## the aqueous half-reaction [SbOF2(OH)3]²⁻ + 2 H⁺ + 2 e⁻ ⇌ [SbF2(OH)3]²⁻ + H2O
r²SCAN-D4/SMD//B3LYP-D4 with 12 explicit outer waters results
remark: the method's mean absolute error on like measurements is 0.30 V; a species often fell apart among outer waters
standard electrode potential vs SHE: 0.41 V

## the aqueous half-reaction [Ru(OH)3(H2O)3]⁺ + H⁺ + e⁻ ⇌ [Ru(OH)2(H2O)4]⁺
LC-ωPBE-D3(BJ)/SMD//B3LYP-D4 with no outer waters results
remark: the same calculation in ωB97M-V/SMD missed its lab check; the method's mean absolute error on like measurements is 0.44 V
standard electrode potential vs SHE: 1.03 V

## aqueous half-reaction [Sn(C6H4O2)(OH)2(H2O)2] + 2 e⁻ ⇌ [Sn(C6H4O2)(OH)2]²⁻ + 2 H2O, ligand, in any protonation state: catecholate
r²SCAN-D4/SMD//B3LYP-D4 with no outer waters and a literature proton hydration energy results
remark: the same calculation in ωB97M-V/SMD missed its lab check; the method's mean absolute error on like measurements is 0.26 V
standard electrode potential vs SHE: -0.53 V

## reduction half-reaction [Co(SO4)(H2O)5]⁺ + e⁻ → [Co(SO4)(H2O)5] in water, ligand, in any protonation state: sulfate
LC-ωPBE-D3(BJ)/SMD//B3LYP-D4 with no outer waters and a literature proton hydration energy results
remark: the same calculation in ωB97M-V/SMD missed its lab check; the method's mean absolute error on like measurements is 0.44 V
standard electrode potential vs SHE: 2.17 V

## aqueous half-reaction [Cu(C2H4NO2)2(H2O)] + e⁻ ⇌ [Cu(C2H4NO2)2]⁻ + H2O, ligand, in any protonation state: glycinate
ωB97M-V/SMD//B3LYP-D4 with no outer waters and a literature proton hydration energy results
remark: this method missed its lab check; the method's mean absolute error on like measurements is 0.49 V
standard electrode potential vs SHE: -0.22 V

## the aqueous half-reaction [MoOF3(OH)(H2O)] + e⁻ ⇌ [MoOF3(OH)(H2O)]⁻
ωB97M-V/SMD//B3LYP-D4 with no outer waters and a literature proton hydration energy results
remark: this method missed its lab check; the method's mean absolute error on like measurements is 0.49 V
standard electrode potential vs SHE: 0.89 V

## the aqueous half-reaction [Ce(SO4)2(H2O)5] + H2O + e⁻ ⇌ [Ce(SO4)2(H2O)6]⁻, ligand, in any protonation state: sulfate
PBE0-D3(BJ)/SMD//B3LYP-D4 with no outer waters and a literature proton hydration energy results
remark: the same calculation in ωB97M-V/SMD missed its lab check; the method's mean absolute error on like measurements is 0.38 V
standard electrode potential vs SHE: 1.62 V

## aqueous half-reaction [CrO2Cl2(OH)]⁻ + H2O + 3 H⁺ + 3 e⁻ ⇌ [CrCl2(OH)2(H2O)2]⁻
ωB97M-V/SMD//B3LYP-D4 with 12 explicit outer waters results
remark: the method's mean absolute error on like measurements is 0.19 V; a species often fell apart among outer waters
standard electrode potential vs SHE: 1.78 V

## aqueous half-reaction [VOCl(H2O)4]⁺ + e⁻ ⇌ [VCl(OH)2(H2O)3]
LC-ωPBE-D3(BJ)/SMD//B3LYP-D4 with no outer waters and a literature proton hydration energy results
remark: the same calculation in ωB97M-V/SMD missed its lab check; the method's mean absolute error on like measurements is 0.44 V
standard electrode potential vs SHE: 0.31 V

## reduction half-reaction [VOF(H2O)4]⁺ + H⁺ + e⁻ ⇌ [VF(OH)(H2O)4]⁺ in aqueous solution
PBE0-D3(BJ)/SMD//B3LYP-D4 with 12 explicit outer waters results
remark: the method's mean absolute error on like measurements is 0.19 V
standard electrode potential vs SHE: 0.59 V

## the aqueous half-reaction [CrO2F3]⁻ + H2O + 3 H⁺ + 3 e⁻ ⇌ [CrF3(OH)(H2O)2]⁻
ωB97M-V/SMD//B3LYP-D4 with no outer waters results
remark: this method missed its lab check; the method's mean absolute error on like measurements is 0.49 V
standard electrode potential vs SHE: 1.69 V

## aqueous half-reaction [MoO(OH)2(H2O)3]⁺ + e⁻ ⇌ [Mo(OH)4(H2O)2]
ωB97M-V/SMD//B3LYP-D4 with no outer waters and a literature proton hydration energy results
remark: this method missed its lab check; the method's mean absolute error on like measurements is 0.49 V
standard electrode potential vs SHE: -0.19 V

## aqueous half-reaction [CrF3(H2O)3] + e⁻ ⇌ [CrF3(H2O)]⁻ + 2 H2O
ωB97M-V/SMD//B3LYP-D4 with no outer waters and a literature proton hydration energy results
remark: this method missed its lab check; the method's mean absolute error on like measurements is 0.49 V; a structure keeps a stray imaginary mode
standard electrode potential vs SHE: -0.67 V

## aqueous half-reaction [AsO(OH)3] + 2 e⁻ ⇌ [AsO2(OH)]²⁻ + H2O
r²SCAN-D4/SMD//B3LYP-D4 with 12 explicit outer waters results
remark: the method's mean absolute error on like measurements is 0.30 V
standard electrode potential vs SHE: -0.18 V

## aqueous half-reaction [VF3(H2O)3] + e⁻ ⇌ [VF3(H2O)3]⁻
r²SCAN-D4/SMD//B3LYP-D4 with no outer waters and a literature proton hydration energy results
remark: the same calculation in ωB97M-V/SMD missed its lab check; the method's mean absolute error on like measurements is 0.26 V
standard electrode potential vs SHE: -1.78 V

## aqueous half-reaction [Fe(C2H9N2)(OH)(H2O)4]³⁺ + e⁻ ⇌ [Fe(C2H8N2)(H2O)4]²⁺ + H2O, ligand, in any protonation state: ethylenediamine
ωB97M-V/C-PCM//B3LYP-D4 with no outer waters and a literature proton hydration energy results
remark: the same calculation in ωB97M-V/SMD missed its lab check
standard electrode potential vs SHE: 1.77 V

## aqueous half-reaction [MoOF2(OH)2]⁻ + H2O + e⁻ ⇌ [MoF2(OH)4]²⁻
ωB97M-V/SMD//B3LYP-D4 with 12 explicit outer waters results
remark: the method's mean absolute error on like measurements is 0.19 V
standard electrode potential vs SHE: -0.65 V

## aqueous half-reaction [IrCl6]²⁻ + e⁻ ⇌ [IrCl6]³⁻
r²SCAN-D4/SMD//B3LYP-D4 with no outer waters and a literature proton hydration energy results
remark: the same calculation in ωB97M-V/SMD missed its lab check; the method's mean absolute error on like measurements is 0.26 V
standard electrode potential vs SHE: 0.08 V

## aqueous half-reaction [SnF(H2O)5]³⁺ + 2 e⁻ ⇌ [SnF(H2O)3]⁺ + 2 H2O
LC-ωPBE-D3(BJ)/SMD//B3LYP-D4 with no outer waters and a literature proton hydration energy results
remark: the same calculation in ωB97M-V/SMD missed its lab check; the method's mean absolute error on like measurements is 0.44 V
standard electrode potential vs SHE: 0.92 V

## aqueous half-reaction [Cu(C4H4NO2)(H2O)4]⁺ + e⁻ ⇌ [Cu(C4H4NO2)(H2O)] + 3 H2O, ligand, in any protonation state: succinimidate
ωB97M-V/SMD//B3LYP-D4 with no outer waters and a literature proton hydration energy results
remark: this method missed its lab check; the method's mean absolute error on like measurements is 0.49 V
standard electrode potential vs SHE: 0.66 V

## aqueous half-reaction [MoO2F(OH)(H2O)2] + H⁺ + e⁻ ⇌ [MoOF(OH)2(H2O)2]
r²SCAN-D4/SMD//B3LYP-D4 with no outer waters results
remark: the same calculation in ωB97M-V/SMD missed its lab check; the method's mean absolute error on like measurements is 0.26 V
standard electrode potential vs SHE: -0.27 V

## aqueous half-reaction [TiO(H2O)5]²⁺ + H⁺ + e⁻ ⇌ [Ti(OH)(H2O)5]²⁺
ωB97M-V/C-PCM//B3LYP-D4 with no outer waters results
remark: the same calculation in ωB97M-V/SMD missed its lab check
standard electrode potential vs SHE: 0.47 V

## aqueous half-reaction [MoF4(H2O)2] + e⁻ ⇌ [MoF4(H2O)2]⁻
ωB97M-V/SMD//B3LYP-D4 with 12 explicit outer waters results
remark: the method's mean absolute error on like measurements is 0.19 V
standard electrode potential vs SHE: -0.03 V

## the aqueous half-reaction [Ru(OH)5(H2O)]⁻ + H⁺ + e⁻ ⇌ [Ru(OH)4(H2O)2]⁻
ωB97M-V/SMD//B3LYP-D4 with no outer waters results
remark: this method missed its lab check; the method's mean absolute error on like measurements is 0.49 V
standard electrode potential vs SHE: 0.52 V

## aqueous [AuCl(OH)(H2O)2]⁺/[AuCl(OH)]⁻ redox couple (2 e⁻, 2 H2O released on reduction)
ωB97M-V/SMD//B3LYP-D4 with 12 explicit outer waters plus a DLPNO-CCSD(T) correction found without them results
remark: the method's mean absolute error on like measurements is 0.09 V
standard electrode potential vs SHE: 1.11 V

## aqueous half-reaction [Fe(C2H3N3)(H2O)5]³⁺ + e⁻ ⇌ [Fe(C2H3N3)(H2O)5]²⁺, ligand, in any protonation state: 1,2,4-triazole
ωB97M-V/SMD//B3LYP-D4 with 12 explicit outer waters results
remark: the method's mean absolute error on like measurements is 0.19 V
standard electrode potential vs SHE: 1.26 V

## the aqueous half-reaction [Ru(C2H3O2)(H2O)5]²⁺ + e⁻ ⇌ [Ru(C2H3O2)(H2O)5]⁺, ligand, in any protonation state: acetate
r²SCAN-D4/SMD//B3LYP-D4 with 12 explicit outer waters results
remark: the method's mean absolute error on like measurements is 0.30 V; a structure keeps a stray imaginary mode
standard electrode potential vs SHE: -0.32 V

## aqueous half-reaction [Cu(SO4)(H2O)5] + e⁻ ⇌ [Cu(SO4)(H2O)3]⁻ + 2 H2O, ligand, in any protonation state: sulfate
ωB97M-V/SMD//B3LYP-D4 with no outer waters and a literature proton hydration energy results
remark: this method missed its lab check; the method's mean absolute error on like measurements is 0.49 V
standard electrode potential vs SHE: 0.44 V

## aqueous half-reaction [Cu(C2O4)(H2O)4] + e⁻ ⇌ [Cu(C2O4)(H2O)]⁻ + 3 H2O, ligand, in any protonation state: oxalate
ωB97M-V/SMD//B3LYP-D4 with no outer waters and a literature proton hydration energy results
remark: this method missed its lab check; the method's mean absolute error on like measurements is 0.49 V
standard electrode potential vs SHE: 0.27 V

## aqueous half-reaction [Cu(C2H3O2)(H2O)5]⁺ + e⁻ ⇌ [Cu(C2H3O2)(H2O)] + 4 H2O, ligand, in any protonation state: acetate
ωB97M-V/SMD//B3LYP-D4 with no outer waters and a literature proton hydration energy results
remark: this method missed its lab check; the method's mean absolute error on like measurements is 0.49 V
standard electrode potential vs SHE: 0.59 V

## aqueous half-reaction [Cu(CH4N2O)(H2O)5]²⁺ + e⁻ ⇌ [Cu(CH4N2O)(H2O)2]⁺ + 3 H2O, ligand, in any protonation state: urea
ωB97M-V/C-PCM//B3LYP-D4 with no outer waters and a literature proton hydration energy results
remark: the same calculation in ωB97M-V/SMD missed its lab check
standard electrode potential vs SHE: 0.80 V

## reduction half-reaction [Co(C2H6O7P2)(H2O)4]⁺ + e⁻ → [Co(C2H6O7P2)(H2O)4] in water, ligand, in any protonation state: 1-hydroxyethane-1,1-diphosphonate
ωB97M-V/C-PCM//B3LYP-D4 with no outer waters and a literature proton hydration energy results
remark: the same calculation in ωB97M-V/SMD missed its lab check
standard electrode potential vs SHE: 2.23 V